Computed values

monoclinic (P21/c) ZrO2 with Tm on 6.25% of the cation sites and compensating vacancies on 1.56% of the O sites, stress-free, one quasi-random Zr30Tm2O63 cell; r2SCAN+rVV10; effective coordination number (ECN) of Tm 6.3; mean bond distance of Tm to its bonded neighbours 2.224 angstrom; effective coordination number (ECN) of Zr 6.6; mean bond distance of Zr to its bonded neighbours 2.141 angstrom; effective coordination number (ECN) of O 3.4; mean bond distance of O to its bonded neighbours 2.145 angstrom